LDA predicts that HfZrTiSnS<sub>8</sub> (P2/m) (remark: doubtful: it includes the strain energy of another functional's geometry) has an energy of mixing ΔE<sub>mix</sub> (reference states: HfZrSn<sub>2</sub>S<sub>8</sub> and HfZrTi<sub>2</sub>S<sub>8</sub>, both in space group P2/m) of 8.081 meV per atom.